First-principles data

Task: estimate the HSE06 result for the O–Sn complex (O_{As}–Sn_{Ga}) in zincblende GaAs (charge +1, spin 1/2, about C3v symmetry, nucleus: As with 3 Ga at 2.46 to 2.47 Å and 1 Sn at 2.61 Å, 2.61 Å from the atom with the most spin, mean of 3 alike) (remark: this charge is never the stable one; the isotropic part lacks core polarization; in a test radical the isotropic part was over 25% off the all-electron value).
Answer: isotropic ⁷⁵As hyperfine coupling a 14.5 MHz and axial ⁷⁵As hyperfine coupling b (A∥ = a + 2b) 30.9 MHz